## V2WO8 (Cm), F on O's site, site 2a at 0.0 0 0.62
r2SCAN with HSE06 band edges results
remark: further charges may be stable
emission width at 300 K (hole capture at charge 0): 0.55 eV

## intermetallic Sc2IrPt (P4/mmm, #123), (001) surface, Pt termination above Sc
r²SCAN results
work function: 4.95 eV

## silver palladium fluoride (AgPdF5) (Immm, #71), (110) surface, half a plane of F termination above F and AgPdF2
r²SCAN results
surface energy: 0.30 J/m²

## Cd2SnSiAs4 (I-4), (001) surface, ending in half a plane of As over CdSn, from the bulk band edges
HSE06 results
ionization potential: 5.30 eV

## YbTaO4 (P2/c), (11-1) surface, ending in O over 2 O
r²SCAN results
surface energy: 0.99 J/m²

## titanium cobalt silicide (TiCoSi) (Pnma, #62), (001) surface, Co termination above Si
r²SCAN results
outer atoms move out from slab middle (Co): -0.09 Å

## X2-YSO, V_Si
r2SCAN with HSE06 band edges results
transition level above valence band (+3/+2): 0.51 eV
transition level below conduction band (+3/+2): 6.00 eV
transition level above valence band (+2/+1): 1.29 eV
transition level below conduction band (+2/+1): 5.22 eV
transition level above valence band (+1/0): 2.26 eV
transition level below conduction band (+1/0): 4.25 eV

## silver magnesium gallium selenide (AgMgGaSe3) (Cm, #8), (010) surface, AgMgGaSe3 termination above AgMgGaSe3, from the bulk band edges
HSE06 results
electron affinity: 4.40 eV

## BiSF (Pnma, #62)
r2SCAN+rVV10 results
exfoliation energy: 43.0 meV/Å²
exfoliation energy: 188 meV/atom
exfoliation energy without relaxing the layer: 58.8 meV/Å²

## intermetallic SrCa3Pd2 (C2/m, #12)
r2SCAN+rVV10 results
layer spacing in the crystal: 7.18 Å
shortest contact between layers: 4.00 Å

## D022 VNi3 (I4/mmm), (101) surface, ending in half a plane of Ni over Ni and V
r²SCAN results
outer atoms move out from slab middle (Ni): -0.12 Å

## barium zirconium oxide (Ba4Zr3O10) (I4/mmm, #139), (102) surface, ZrO2 termination above BaO, BaO, ZrO2 and BaO, from the bulk band edges
HSE06 results
ionization potential: 5.31 eV